formula	space group	case	functional	remark	result
PbZrO2Br2	P4mm, no. 99	-	PBE+D3(BJ)	-	conduction-band effective mass 1.22 m_0
Na3ScAs2	Cmmm, no. 65	under an applied pressure of 4 GPa	r2SCAN	-	density of electronic states g(E) within roughly 0.2 eV on either side of the Fermi level 0.279 states/eV per atom
GeSb2Te4	R-3m, no. 166	-	r²SCAN+rVV10	-	V/N 29.3 Å3/atom
Zn2SnGeN4	Pc, no. 7	-	LDA	doubtful: the differences between the cells may be largely numerical noise or rounding	hole effective mass (harmonic mean over directions) 0.298 m_0